First-principles data

Al2GaInSb4 (Cm) / PET-OMat-S (machine-learned potential) / cell volume per atom: 31.6 A^3/atom